DFT results

interstitial C at the asymmetric 53° GB in hexagonal close-packed Ru with boundary planes (12 -10 -2 3)/(-4 -6 10 13), site ranked 24 of 123 by stability with a machine-learned interatomic potential (1 = most stable), 0.77 solute atoms/nm² by PBEsol + Landauer transport (remark: the same calculation in r2SCAN missed its lab check on pure metals' clean boundaries) -> specific resistance added to the clean boundary's 0.018 fΩ m², specific resistance 0.805 fΩ m², mean electron reflection probability (incident from the (12 -10 -2 3) grain) 52.4 %, mean electron reflection probability (incident from the (-4 -6 10 13) grain) 59.5 %, Landauer conductance per area 0.6951 ×10¹⁵ S/m²
Sn substituting for Ru at the Σ5 (310)[001] symmetric tilt grain boundary in CsCl-type RuAl, 1.18 solute atoms per nm² by LAK + Landauer transport (remark: the same calculation in r2SCAN missed its lab check on pure metals' clean boundaries; may not be converged) -> specific resistance added to the clean boundary's 0.030 fΩ m², specific resistance 2.60 fΩ m², mean electron reflection probability 77.2 %, Landauer conductance per area 0.2966 ×10¹⁵ S/m²
C solute in an interstitial site of the asymmetric Σ17 (61.9°) (1 -5 5)/(-7 -1 1) grain boundary of bcc Mo, site ranked 14 of 64 by stability with a machine-learned interatomic potential (1 = most stable), 0.71 solute atoms/nm² by r2SCAN + Landauer transport (remark: this method missed its lab check on pure metals' clean boundaries) -> specific resistance added to the clean boundary's 0.042 fΩ m², specific resistance 0.994 fΩ m², mean electron reflection probability (incident from the (1 -5 5) grain) 53.2 %, mean electron reflection probability (incident from the (-7 -1 1) grain) 55.7 %, Landauer conductance per area 0.5477 ×10¹⁵ S/m²
C solute at the fcc Rh Σ7 (321)[-111] STGB, interstitial occupancy, solute areal density of 3.7×10¹⁴ cm⁻² by PBEsol + Landauer transport (remark: the same calculation in r2SCAN missed its lab check on pure metals' clean boundaries; may not be converged) -> specific resistance added to the clean boundary's 0.001 fΩ m², specific resistance 0.508 fΩ m², mean electron reflection probability 53.8 %, Landauer conductance per area 1.060 ×10¹⁵ S/m²
MnP-type NiSi (110) twin boundary with Al in place of Si, number of solute atoms per unit GB area = 1.47 nm⁻² by PBEsol + Landauer transport (remark: the same calculation in r2SCAN missed its lab check on pure metals' clean boundaries; may not be converged) -> specific resistance added to the clean boundary's 0 fΩ m², specific resistance 1.15 fΩ m², mean electron reflection probability 41.5 %, Landauer conductance per area 0.3609 ×10¹⁵ S/m²
CsCl-type NiAl bicrystal with S-for-Ni substitution at its Σ5 (310)[001] symmetric tilt boundary, number of solute atoms per unit GB area = 3.86 nm⁻² by PBEsol + Landauer transport (remark: the same calculation in r2SCAN missed its lab check on pure metals' clean boundaries; may not be converged) -> specific resistance added to the clean boundary's 0.698 fΩ m², specific resistance 1.25 fΩ m², mean electron reflection probability 55.8 %, Landauer conductance per area 0.4447 ×10¹⁵ S/m²
fluorite CoSi₂ Σ11 (113)[1-10] STGB containing Al substituted for Co, number of solute atoms per unit GB area = 2.13 nm⁻² by r2SCAN + Landauer transport (remark: this method missed its lab check on pure metals' clean boundaries; may not be converged) -> specific resistance added to the clean boundary's 0.32 fΩ m², specific resistance 2.31 fΩ m², mean electron reflection probability 64.9 %, Landauer conductance per area 0.2814 ×10¹⁵ S/m²
Al at the Σ11 (113)[1-10] symmetric tilt grain boundary in fcc Ir, substituting for Ir, 1.17 solute atoms per nm² by LAK + Landauer transport (remark: the same calculation in r2SCAN missed its lab check on pure metals' clean boundaries; may not be converged) -> specific resistance added to the clean boundary's 0.076 fΩ m², specific resistance 0.375 fΩ m², mean electron reflection probability 42.9 %, Landauer conductance per area 1.144 ×10¹⁵ S/m²
Ru impurity in a Σ3 [1-10](112) symmetric tilt boundary of FCC Cu, replacing Cu, 3.19 solute atoms per nm² by PBEsol + Landauer transport (remark: the same calculation in r2SCAN missed its lab check on pure metals' clean boundaries; may not be converged) -> specific resistance added to the clean boundary's 0.469 fΩ m², specific resistance 0.573 fΩ m², mean electron reflection probability 39.3 %, Landauer conductance per area 0.6851 ×10¹⁵ S/m²
Cu substituting for Sc at the Σ11 (113)[1-10] symmetric tilt grain boundary in L12 Al3Sc, number of solute atoms per unit GB area = 1.81 nm⁻² by r2SCAN + Landauer transport (remark: this method missed its lab check on pure metals' clean boundaries; may not be converged) -> specific resistance added to the clean boundary's -0.2 fΩ m², specific resistance 1.54 fΩ m², mean electron reflection probability 46.9 %, Landauer conductance per area 0.3040 ×10¹⁵ S/m²
O in bcc W (at the Σ7 (321)[-111] STGB), interstitial occupancy, solute areal density of 5.32×10¹⁴ cm⁻² by LAK + Landauer transport (remark: the same calculation in r2SCAN missed its lab check on pure metals' clean boundaries; the solute changed the boundary's structure; may not be converged) -> specific resistance added to the clean boundary's 0.77 fΩ m², specific resistance 2.15 fΩ m², mean electron reflection probability 60.9 %, Landauer conductance per area 0.2836 ×10¹⁵ S/m²
tantalum substituted on the Al sublattice at the symmetric (101)[010] tilt grain boundary in θ-CuAl₂, number of solute atoms per unit GB area = 4.34 nm⁻² by r2SCAN + Landauer transport (remark: this method missed its lab check on pure metals' clean boundaries; a lower structure of the clean boundary exists; may not be converged) -> specific resistance added to the clean boundary's 0.75 fΩ m², specific resistance 1.42 fΩ m², mean electron reflection probability 58.1 %, Landauer conductance per area 0.4094 ×10¹⁵ S/m²
N at the asymmetric 60° grain boundary (-9 3 4)/(-5 -1 20) in C11b MoSi2, minimum-energy arrangement found, solute density 3.32 atoms nm⁻² by r2SCAN + Landauer transport (remark: this method missed its lab check on pure metals' clean boundaries; the solute changed the boundary's structure; sensitive to the cell, as the crystal has few channels) -> specific resistance added to the clean boundary's 8.8 fΩ m², specific resistance 29.8 fΩ m², mean electron reflection probability (incident from the (-9 3 4) grain) 77.4 %, mean electron reflection probability (incident from the (-5 -1 20) grain) 80.8 %, Landauer conductance per area 0.02656 ×10¹⁵ S/m²